| Crystal | Symmetry | Case | Method | Result |
|---|---|---|---|---|
| hexagonal YNiSn | P-62m, No. 189 | (10-10) surface plane, thickness t = 6.2 Å | r²SCAN | calculated bandgap energy 0.0 eV |
| tetragonal YTaGe | I4/mmm, No. 139 | Nb at the Ta position, 1 out of 10 | GGA-PBEsol | DOS within ~0.4 eV of EF 0.871 states/eV per atom |